Computed values

When a Ga atom (bonded to 4 O at 1.82 to 1.89 Å) (the 3rd highest in coupling of 3 such) in reduced-density amorphous InGaZnO4 (ρ = 5.24 g cm⁻³) (defect-free, quenched sample 7) is calculated with r²SCAN (remark: such values missed their lab check; a learned potential made the glass), the quadrupole coupling C_Q of ⁷¹Ga is -17.3 MHz and the field-gradient asymmetry η is 0.61.